Computed values

formula	space group	system	functional	remark	surface energy σ [J/m^2]
HgZnTe2	I-42d	(1 1 0) surface, 8.9 Å slab	HSE12s	doubtful: it includes the strain energy of another functional's geometry	0.20
Mg2ScZn	I4/mmm	(1 0 0) surface, 11.3 Å slab	HSE06	doubtful: it includes the strain energy of another functional's geometry	1.13
ScZrN2	P4/mmm	(1 1 0) surface, 4.5 Å slab	HSE06	doubtful: it includes the strain energy of another functional's geometry	1.56
RhCuSe4	P2/m	(1 0 0) surface, 19.2 Å slab	PET-OMat-S (machine-learned potential)	-	0.36